Ti$_{2}$AlN in P6$_{3}$/mmc, No. 194, MAX phase, uniaxial tension along [2-1-10], all other stress components relaxed by PBEsol (remark: not checked against measurements; in r2SCAN an instability sets in before the peak) → nominal tensile strain at the stress maximum 25 %
MoSi$_{2}$ in P6$_{2}$22, No. 180, C40 phase, under uniaxial tensile stress along [0001] by PBEsol (remark: not checked against measurements; treated as a metal, though r2SCAN gives it a small gap; in r2SCAN an instability sets in before the peak) → nominal tensile strain at the stress maximum 27.5 %
NaCl in Fm-3m, No. 225, under uniaxial tension along [110], all other stress components relaxed by PBEsol (remark: not checked against measurements; in r2SCAN an instability sets in before the peak) → nominal tensile strain at the stress maximum 30 %
CoAl in Pm-3m, No. 221, under uniaxial tension along [100], all other stress components relaxed by PBEsol (remark: not checked against measurements; in r2SCAN an instability sets in before the peak) → nominal tensile strain at the stress maximum 60 %
Co in P63/mmc, in tension along [10-11], other stresses relaxed by RPBE (remark: not checked against measurements) → nominal tensile strain at the stress maximum 6.6 %
Pt in Fm-3m, No. 225, under uniaxial tension along [100], all other stress components relaxed by r2SCAN (remark: not checked against measurements; a lower, probably false magnetic state was set aside; sensitive to the electronic smearing; in r2SCAN an instability sets in before the peak) → nominal tensile strain at the stress maximum 30 %
InP in F-43m, ordered alloy with B on 1 of 8 In sites, neutral In7BP8 cell of symmetry F-43m, in tension along [111], other stresses relaxed by RPBE (remark: not checked against measurements; the structure may change to another form before the highest stress; earlier instabilities weren't tested) → nominal tensile strain at the stress maximum 19.7 %, relative change in theoretical tensile strength σ$_{th}$ vs. the pure host -16.1 %
VSi2 in P6222, C40 structure, in tension along [2-1-10], other stresses relaxed by PBEsol (remark: not checked against measurements) → nominal tensile strain at the stress maximum 20 %
Ru in Fm-3m, in tension along [110], other stresses relaxed by RPBE (remark: not checked against measurements; in r2SCAN an instability sets in before the peak) → nominal tensile strain at the stress maximum 15 %
CdS in F-43m, No. 216, under uniaxial tension along [111], all other stress components relaxed by PBEsol (remark: not checked against measurements) → nominal tensile strain at the stress maximum 17.5 %
GaSb in F-43m, No. 216, under uniaxial tension along [110], all other stress components relaxed by PBEsol (remark: not checked against measurements) → nominal tensile strain at the stress maximum 18.8 %
Rh$_{2}$Si in Pnma, No. 62, Co$_{2}$Si-type, b < a < c, uniaxial tension along [001], all other stress components relaxed by PBEsol (remark: not checked against measurements) → nominal tensile strain at the stress maximum 20 %
Mo$_{3}$Al in Pm-3n, No. 223, structure type Cr$_{3}$Si, tensile axis ∥ [100], other σ$_{ij}$ = 0 by r2SCAN (remark: not checked against measurements; in r2SCAN an instability sets in before the peak) → nominal tensile strain at the stress maximum 27.5 %
AlN in P6$_{3}$mc, No. 186, periodically ordered alloy containing 1 B_Al per 8 Al lattice sites, wurtzite, charge-neutral Al$_{7}$BN$_{8}$ supercell, space group P3m1, uniaxial tension along [0001], other stress components relaxed by PBEsol (remark: not checked against measurements; the structure may change to another form before the highest stress; earlier instabilities weren't tested) → nominal tensile strain at the stress maximum 21.2 %, relative change in theoretical tensile strength σ$_{th}$ vs. the pure host -19.2 %